First-principles data

r2SCAN meta-GGA predicts that interstitial O at the asymmetric 35.4° grain boundary (1 -4 1)/(-11 -4 5) (Σ27) in bcc W (site ranked 12 of 88 from the most stable by a learned potential, 0.78 solute atoms per nm²) has a nearest-neighbor O-W distance (shortest) of 2.06 angstrom, a Bader charge of the O solute of -1.28 e and a V_Vor of solute O of 11.2 Å3.